Simulation summary

We ran DFT (r2SCAN) on K4SSe (space group R-3m) and found that its theoretical lowest direct bandgap is 2.628 eV.
We ran hybrid DFT (HSE06) on AlB3P2Sb2 (space group Cmm2) (pressurized to 3 GPa) (remark: doubtful) and found that its theoretical lowest direct bandgap is 0.350 eV.